Simulation summary

B3LYP-D4/C-PCM with 12 explicit outer waters gives aqueous [WO3(C6H4O2)(H2O)]²⁻ (octahedral, singlet, ligand bound by 2 phenolic O; ligand, in any protonation state: catecholate) a mean bond length from W to the ligand's phenolic O of 2.110 Å, a mean bond length from W to oxo of 1.790 Å, a mean bond length from W to water of 2.339 Å, a number of hydrogen bonds donated to the outer waters of 2 and a number of hydrogen bonds accepted from the outer waters of 8.